First-principles data

CrGaS2Cl2, sheet, on the lattice of CrGaS2Br2; PBEsol+U (remark: doubtful); electron affinity: 6.07 eV
ordered PtS₀.₅Se₁.₅, sheet, isotropic in-plane strain of +4.8%; DFT (PBEsol) (remark: doubtful); electron affinity: 4.82 eV
zinc tungsten oxide (ZnWO₄), sheet, isotropic in-plane strain of +2%; DFT (LDA); electron affinity: 4.61 eV
W2S3Se, sheet, +1% uniaxial strain in its plane, at right angles to a shortest lattice vector; optB88-vdW (remark: doubtful); electron affinity: 3.71 eV
thallium iodide (TlI), sheet; HSEsol; electron affinity: 2.39 eV
indium selenide (InSe), sheet, uniaxial strain εyy = +0.8%, y in-plane and ⊥ shortest lattice vector; DFT (PBE); electron affinity: 4.62 eV
HfSSe, sheet, isotropic in-plane strain of +1.6%; HSE06@PBE (remark: doubtful); electron affinity: 4.56 eV
WSeTe, sheet, isotropic in-plane strain of +3%; DFT (PBE) (remark: doubtful); electron affinity: 3.64 eV
manganese titanium chloride (MnTiCl₆), sheet, isotropic in-plane strain of -2.4%; DFT (PBEsol); electron affinity: 5.50 eV
PbS, sheet; DFT (r2SCAN); electron affinity: 2.57 eV
AuAlSe2, sheet, +3% biaxial strain in its plane; PBE0@PBE (remark: doubtful); electron affinity: 4.18 eV
SrPbPCl, sheet; DFT (PBEsol) (remark: doubtful); electron affinity: 4.45 eV
ScSbSeTe2, sheet, -2.4% biaxial strain in its plane; DFT (PBEsol) (remark: doubtful); electron affinity: 4.68 eV
GeSe₂, sheet, isotropic in-plane strain of +3.2%; DFT (PBEsol); electron affinity: 5.93 eV
magnesium lead oxide (MgPbO₂), sheet, isotropic in-plane strain of +4%; DFT (PBEsol); electron affinity: 2.91 eV
PbSe, sheet, -1.2% biaxial strain in its plane; HSEsol; electron affinity: 3.13 eV